TaMnPd<sub>6</sub> [#123]; GGA-PBEsol; enthalpy of formation: -0.41 eV per atom
Cu2ZnSiS2Se2 [P1]; GGA-PBEsol; enthalpy of formation: -0.49 eV per atom
Sr3FeNb2O9 [P-3m1]; HSE (remark: doubtful: it includes the strain energy of another functional's geometry); enthalpy of formation: -2.82 eV per atom
Ru<sub>3</sub>In<sub>2</sub>B<sub>2</sub> [#65]; TM; enthalpy of formation: -0.13 eV per atom
ordered Ga<sub>1.5</sub>Al<sub>0.5</sub>NSb [#6]; GGA-PBEsol; enthalpy of formation: -0.17 eV per atom
Ag<sub>6</sub>GeSO<sub>8</sub> [#141]; MS-PBEl; enthalpy of formation: -0.66 eV per atom
HfPd<sub>2</sub>In [#123]; PET-OMat-S (machine-learned potential); enthalpy of formation: -0.54 eV per atom
ordered Cs<sub>0.25</sub>Li<sub>0.75</sub>TaSe<sub>3</sub> [#204]; rSCAN (remark: doubtful: it includes the strain energy of another functional's geometry); enthalpy of formation: -0.92 eV per atom
TaCr<sub>2</sub>Mo<sub>8</sub> [#12]; SevenNet-l3i5 (machine-learned potential); enthalpy of formation: -0.03 eV per atom
Rb<sub>5</sub>CuBiSb [#160]; GGA-PBEsol; enthalpy of formation: -0.30 eV per atom
Ag<sub>2</sub>CuIn [#123]; GGA-PBEsol; enthalpy of formation: 0.01 eV per atom
manganese disulphide (MnS<sub>2</sub>) [#164]; HSE (remark: doubtful: it includes the strain energy of another functional's geometry); enthalpy of formation: -0.49 eV per atom [lab value: MnS2 (hauserite, Pa-3): formation enthalpy = -223.8 kJ/mol, or -0.7732 eV/atom (298.15 K)]
Ge2ZrSnO6 [Pm]; MACE-MPA-0 (machine-learned potential); enthalpy of formation: -2.01 eV per atom
AlCu<sub>7</sub> [#187]; r²SCAN; enthalpy of formation: -0.10 eV per atom
ordered Mg<sub>0.5</sub>Hg<sub>0.5</sub>S [#156]; LDA; enthalpy of formation: -0.95 eV per atom
Hf<sub>5</sub>Fe<sub>4</sub>Al [#123]; HSE (remark: doubtful: it includes the strain energy of another functional's geometry); enthalpy of formation: 0.01 eV per atom
La<sub>3</sub>LuSc<sub>2</sub>O<sub>9</sub> [#156]; r²SCAN; enthalpy of formation: -3.66 eV per atom
ordered K<sub>0.25</sub>Rb<sub>0.75</sub>I [#65]; r²SCAN; enthalpy of formation: -1.84 eV per atom
Au2HgSiSe4 [I-42m]; MACE-MPA-0 (machine-learned potential); enthalpy of formation: -0.15 eV per atom
MgMn<sub>2</sub>NP [#63]; WC (remark: doubtful: it includes the strain energy of another functional's geometry); enthalpy of formation: -0.65 eV per atom
HfZrVSe6 [P3m1]; PET-OMat-S (machine-learned potential); enthalpy of formation: -0.81 eV per atom
Sr<sub>3</sub>Cd<sub>2</sub>SnGe [#12]; PET-OMat-S (machine-learned potential); enthalpy of formation: -0.47 eV per atom
Ag<sub>2</sub>TcF<sub>6</sub> [#164]; PET-MAD-S 1.6 (machine-learned potential); enthalpy of formation: -1.71 eV per atom
MgHg<sub>4</sub>Zn<sub>2</sub>Te<sub>7</sub> [#44]; SG4; enthalpy of formation: -0.26 eV per atom